Simulation summary

One CH4 molecule in amorphous SiO2 of ordinary density, built by bond switching (at one cell's bottleneck, in a ring of 8 Si and 8 O atoms, centred 2.13 Å from the nearest atom of the undisturbed glass, closest contact H to O 2.18 Å, at the transition state) was studied in r2SCAN+rVV10 (remark: the glass is a bond-switching model), where its harmonic wavenumber of the guest with the glass held still (7th highest mode) equals 1370 cm-1, its harmonic wavenumber of the guest with the glass held still (8th highest mode) equals 1340 cm-1, its harmonic wavenumber of the guest with the glass held still (9th highest mode) equals 1340 cm-1, its harmonic wavenumber of the guest with the glass held still (10th highest mode) equals 530 cm-1, its harmonic wavenumber of the guest with the glass held still (11th highest mode) equals 460 cm-1 and its harmonic wavenumber of the guest with the glass held still (12th highest mode) equals 440 cm-1.